DFT results

Calculations on TiMo3S8 (P-6m2, hexagonal) with LDA (remark: doubtful: it includes the strain energy of another functional's geometry) yield a formation energy of -1.13 eV atom⁻¹. With r²SCAN, we obtain for the (0001) surface of hcp Pb (P63/mmc, hexagonal) (14.6 Å film) a density of electronic states g(E) within roughly 0.2 eV on either side of the Fermi level of 0.630 states/eV per atom. Calculations on a free-standing 2D crystal of GeSb2Se4 (R3m, rhombohedral) (1 layer) with HSE06 (remark: doubtful) yield a VBM depth below vacuum of 4.98 eV. Calculations on the (11-20) surface of Sc2GaAlN4 (P3m1) (5.0 Å film) with PBEsol yield a VBM depth below vacuum of 4.41 eV. Calculations on the (11-20) surface of RbSbF6 (R-3, rhombohedral) (3.9 Å film) with HSEsol yield a theoretical energy gap of 7.98 eV. With LDA, we obtain for the (010) surface of ordered PdGe0.5Si0.5 (Pmc21, orthorhombic) (18.8 Å film) a work function Φ of 4.58 eV. Calculations on a neutral In vacancy (site 4 of 4) in In4GaP5 (Cm) (30-atom cell) with LDA yield a largest local magnetic moment (spin contribution) of 0.241 μB. With PBE, we obtain for NaLi2N3O6 (Imm2, orthorhombic) an average volume per atom of 11.8 Å^3/atom.